Task: estimate the optB88-vdW//rev-vdW-DF2 result for the reaction Mo(PF2)(PF3)* → Mo(PF3)* + PF2* on Mo(110) (remark: the same calculation in rev-vdW-DF2 missed its lab check).
Answer: energy barrier for the surface reaction from the adsorbed initial state 0.25 eV

Q: What does RPBE//r²SCAN+rVV10 give for the reaction Si-H* + SiMe3(NMe2) → Si-SiMe3* + HNMe2 (ligand exchange on a hydrogen-ended surface) on Si(110):H with one H bonded to each outermost Si (surface supercell of 1.25 nm²) (remark: not checked against measurements)?
A: The precursor-state adsorption energy before reaction (negative = bound) is 0.24 eV, the reaction energy with both reactants and products at infinite separation is 0.64 eV, the energy of reaction from isolated reactants to adsorbed products, before any product desorbs is 0.89 eV and the ΔE_des of the gaseous product is -0.24 eV.

Task: estimate the r²SCAN+rVV10 result for a single Ti adatom on suspended graphene with one C vacancy, biaxially stretched by 4% (where the adatom comes to rest).
Answer: Bader charge on the Ti atom 1.63 e, local magnetic moment on the Ti atom from Hirshfeld partitioning 0.00 Bohr magnetons, net spin magnetization 0 Bohr magnetons and nearest-neighbour Ti–C distance 1.94 angstrom

Q: What does r²SCAN ΔSCF on r²SCAN+rVV10 geometries give for a surface O atom (bonded to H and Ga, and to Zr of the adsorbate; donating an H bond to O; 0.5 Å below the adsorbate-free surface's top heavy atom) beside reacted ZrCp(NMe2)3 (turned into C11H24N3Zr (with H from the slab, on Ga and O)) on OH-terminated amorphous InGaZnO₄ (6.9 OH nm⁻²) (surface concentration Γ = 0.86 nm⁻²) (remark: its lab check passed, but had no case like this; one small patch, and a learned potential made the glass; the surface is metastable, as it has a lower form; other products may be lower)?
A: The O 1s XPS binding energy referred to the vacuum level of the surface before adsorption and calibrated to a single measured peak is 536.57 eV, the O 1s binding energy shift relative to the substrate peak is 2.02 eV, the O 1s CLS in the initial-state approximation, relative to the substrate peak is 1.14 eV and the O 1s final-state shift vs. the substrate line is 0.88 eV.

Task: estimate the scalar-relativistic ωB97M-V result for a two-atom system of uncharged Ca and V in free space (head-on impact, CM-frame energies, lowest electronic state obtained) (remark: not checked against measurements).
Answer: r_min(E = 1 eV) 2.093 angstrom, r_min(E = 3 eV) 1.784 angstrom, r_min(E = 10 eV) 1.482 angstrom, r_min(E = 30 eV) 1.218 angstrom, r_min(E = 100 eV) 0.931 angstrom and r_min(E = 300 eV) 0.705 angstrom

Q: What does rev-vdW-DF2 give for the elementary step SiF₃N(CH₃)₂* + * → N(CH₃)₂* + SiF₃* on Si-terminated TaSi₂(101̄2) (remark: this method missed its lab check)?
A: The energy barrier for the surface reaction from the adsorbed initial state is 0.37 eV and the Ea,app (from the gas-phase reactant) is -0.21 eV.

Q: What does ωB97M-V//r²SCAN+rVV10 give for an inhibitor layer of imidazole (bound by imidazole → imidazole*) on amorphous SiO₂ surface with an OH density of 4.1 nm⁻² (supercell area of 1.45 nm²) (remark: r2SCAN+rVV10 missed its lab check on layers' densities and losses; one patch of a glass that a learned potential made; the slab has a lower form; this layer may not form)?
A: The ΔE per molecule added, θ = 0 → 0.7 nm⁻² is -1.26 eV, the ΔE per molecule added, θ = 0.7 → 1.4 nm⁻² is -0.90 eV, the ΔE per molecule added, θ = 1.4 → 2.1 nm⁻² is -1.03 eV, the ΔE per molecule added, θ = 2.1 → 2.8 nm⁻² is -1.03 eV, the ΔE per molecule added, θ = 2.8 → 3.4 nm⁻² is -0.88 eV and the ΔE per molecule added, θ = 3.4 → 4.1 nm⁻² is -0.94 eV.

Task: estimate the DFT-r2SCAN result for hexagonal AlN [P6₃mc, No. 186] (wurtzite, uniaxial compression along [101̄0], all other stress components relaxed).
Answer: ε_trans along [1̄21̄0] at ε_axial = −12% 6.2 %, ε_trans along [1̄21̄0] at ε_axial = −14% 8.2 %, ε_trans along [1̄21̄0] at ε_axial = −15% 9.2 % and ε_trans along [1̄21̄0] at ε_axial = −16% 10.5 %

Task: estimate the r²SCAN+rVV10//rev-vdW-DF2 result for the reaction Ru(PF3)* → Ru* + PF3* on Ru(0001) (remark: the same calculation in rev-vdW-DF2 missed its lab check; a bond is so stretched that an adsorbate may be little more than its pieces; a ligand is bound by another atom than usual).
Answer: energy barrier for the surface reaction from the adsorbed initial state 0.52 eV

Task: estimate the PBE0-D3(BJ) on r²SCAN+rVV10 geometries result for the reaction Hf-O + CH3OH → Hf-OCH3 + H-O of one molecule with one Hf-O bond in amorphous HfO2 (at one 2.25 Å bond picked for a low product, with the attacked Hf bonded to 6 O, and the leaving O to 3 Hf at angles of 106° and 140° to the bond) (remark: the same calculation in r2SCAN+rVV10 missed its lab check on reaction energies; a learned potential made the glass; other bonds change too; the search is unsure in glasses with a metal; the molecule splits at another bond first; the attacked bond doesn't fully break).
Answer: product-state energy with the free molecule plus empty glass as the zero of energy (negative = more stable) -0.28 eV

Task: estimate the PBE0-D3(BJ)//ωB97X-D3(BJ) result for gas-phase negative ion formation via e⁻ + AlH₂ → AlH + H⁻ (remark: not checked against measurements).
Answer: reaction threshold energy from thermochemistry at 0 K 1.52 eV

Task: estimate the optB88-vdW//r²SCAN+rVV10 result for the reaction SiMe2(nBu)(NMe2) → SiMe2(nBu)* + NMe2* (SiMe2(nBu)(NMe2) = butyl(dimethylamino)dimethylsilane) on amorphous Al₂O₃ surface with an OH density of 7.2 nm⁻² (supercell area of 2.22 nm²) (remark: not checked against measurements; one patch of a glass that a learned potential made; the slab has a lower form).
Answer: final-state energy with products adsorbed, relative to reactants at infinite separation -0.22 eV

Task: estimate the PBEsol ΔSCF on r²SCAN+rVV10 geometries result for an F atom (bonded to 3 Rh of the surface; one of 2 alike) of reacted ClF3 (split into Cl (on Rh) and 3 × F (on Rh)) on clean (111) surface of rhodium (surface concentration Γ = 1.01 nm⁻²) (remark: not checked against measurements; other products may be lower).
Answer: F 1s binding energy shift relative to the average over inequivalent F atoms bonded to Cl in gas-phase ClF₃, with the adsorbate-free surface's work function added -5.10 eV

Task: estimate the HSE06 + Boltzmann transport with a constant mean free path result for cubic Pd₂Mo₃N [P4₁32, No. 213] (structure optimized with r2SCAN) (remark: not checked against measurements).
Answer: transverse ordinary magnetoresistance Δρ/ρ0 (three-axis mean, B × mean free path = 100 T·nm) 3.7 %, transverse ordinary magnetoresistance Δρ/ρ0 (three-axis mean, B × mean free path = 1000 T·nm) 100 %, longitudinal orbital magnetoresistance Δρ/ρ at Bℓ = 100 T nm, averaged over three axes 2.4 % and longitudinal orbital magnetoresistance Δρ/ρ at Bℓ = 1000 T nm, averaged over three axes 30 %

Q: What does CCSD(T)//ωB97X-D3(BJ) give for the gas-phase bond fission of SnHBr₃ yielding SnBr₃ + H (remark: not checked against measurements)?
A: The energy required to break the bond at T = 0 K is 2.86 eV.

Task: estimate the a collision-limit estimate on r²SCAN-D4//PBE0-D3(BJ) result for the gas-phase reaction SiF(OMe)3 → Si(OMe)3 + F (remark: not checked against measurements).
Answer: log10 of an upper bound on the high-pressure rate constant in s⁻¹ at 200 °C -55.8, log10 of an upper bound on the high-pressure rate constant in s⁻¹ at 300 °C -43.0 and log10 of an upper bound on the high-pressure rate constant in s⁻¹ at 400 °C -34.0